Task: estimate the hybrid DFT (HSE06) result for Mg2RuInGa2 (space group C2/m).
Answer: aggregate shear-wave velocity VS 2.901 km s⁻¹ and θD from the mean sound velocity 366.1 K

Task: estimate the MACE-MPA-0 (machine-learned potential) result for ordered Al0.5Ga0.5VO4 (space group Cm).
Answer: bulk elastic modulus 134 GPa

Q: What does DFT (r2SCAN) give for Si4GeSn3 (space group P-43m)?
A: The frequency of the lowest Γ-point optical mode (negative values denote imaginary frequencies) is 75.00 1/cm.

Task: estimate the hybrid DFT (HSE06) result for BaSc2S2Se2 (space group Cccm).
Answer: theoretical smallest direct gap 3.481 eV

Task: estimate the DFT (r2SCAN) result for ordered AlP0.75As0.25 (space group Amm2) (-4.5% biaxial strain in the (010) plane).
Answer: strain-induced change in total energy 49.96 meV/atom and average in-plane stress (σxx + σyy)/2 (tensile > 0) -8.578 GPa

Q: What does WC give for CsRbHCl (space group R3m) (-0.8% biaxial strain in the (0001) plane)?
A: The average volume per atom is 33.0 Å3/atom.

Q: What does DSH give for ordered CaAs0.25P2.75 (space group P1) (-2% biaxial strain in the (100) plane)?
A: The theoretical smallest direct gap is 2.147 eV.

Task: estimate the DFT (r2SCAN) result for In3PAs2 (space group Imm2).
Answer: frequency of the lowest Γ-point optical mode (negative values denote imaginary frequencies) 55.71 1/cm, orientation-averaged phonon thermal conductivity at 300 K 35.03 W/(m K) and isotropic average of the lattice thermal conductivity tensor at 300 K in the absence of isotopic disorder 35.11 W/(m K)

Q: What does ωB97X give for GaAl2As2Sb (space group Imm2) (+1.2% biaxial strain in the (010) plane)?
A: The theoretical Eg is 5.88 eV.

Q: What does HSE12 give for ordered Na0.5Li0.5TaS2 (space group P-3m1)?
A: The theoretical smallest direct gap is 2.253 eV.

Task: estimate the DFT (r2SCAN) result for Y3AuAg2 (space group P-3m1).
Answer: theoretical density 8.001 g cm⁻³, nearest-neighbor distance averaged over all atoms 3.086 angstrom, unit-cell parameter a 5.099 angstrom, cell length c 6.263 angstrom and mean distance between the gold site and the 8 closest atoms 3.111 angstrom

Task: estimate the optB88-vdW result for Ag3SbTe4 (space group I-42m).
Answer: average volume per atom 33.7 Å3/atom